Rb2Ga2SeTe3 [C2] / PBE0+SOC / calculated smallest direct gap 2.760 eV
MnNiPdO6 [P312] / r2SCAN+rVV10 / calculated E_gap 1.01 eV
Na2Cd2F4BrCl [I4mm] / r2SCAN+D4 / wavenumber of the lowest-lying optical phonon at the Brillouin zone centre (negative if imaginary) 43.60 cm-1 / average high-frequency dielectric constant 2.481 / n_∞ (orientational average) 1.575 / optical birefringence (extraordinary minus ordinary) 0.105
SrNi2In3 [P6/mmm] / PET-OMat-S (machine-learned potential) (remark: without LO-TO splitting) / top zone-centre optical mode 212 cm-1
Cs2Pb2O3 [R-3m] / PBEsol / wavenumber of the lowest-lying optical phonon at the Brillouin zone centre (negative if imaginary) -35.92 cm-1
MgHg2Zn3S6 [P3m1], P = 2 GPa / PET-MAD-S 1.6 (machine-learned potential) (remark: without LO-TO splitting) / top zone-centre optical mode 403 cm-1
zinc-blende cadmium monosulfide, +0.75% uniaxial strain parallel to [111] / r²SCAN / a 5.889 Å / mass density 4.699 g/cc / nearest-neighbor distance averaged over all atoms 2.549 Å / minimum distance from Cd to its nearest neighbors 2.549 Å / longest center-to-vertex distance in the Cd coordination polyhedron 2.552 Å / average strain perpendicular to the loading direction -0.237 % [expt.: unstrained CdS (cF8, F-43m): a = 5.83 Å; unstrained CdS (cubic, F-43m): density = 4.82 g/cm³]
titanium [P6/mmm], +1.2% uniaxial strain parallel to [1-100] / r²SCAN / wavenumber of the lowest-lying optical phonon at the Brillouin zone centre (negative if imaginary) 140.0 cm-1